{"formula": "surface reaction CH3C(C)C(CH)CH3* + O* ⟶ CH3C(C)C(C)CH3* + OH* on the Ru(10-11) slab", "xc": "RPBE//rev-vdW-DF2", "remark": "not checked against measurements", "reaction energy E_rxn, non-interacting separate adsorbates [eV]": 0.13}
{"formula": "NH* + O* → OH* + N* on Mo(321)", "xc": "r²SCAN+rVV10//rev-vdW-DF2", "remark": "not checked against measurements", "reaction energy E_rxn, non-interacting separate adsorbates [eV]": 0.54}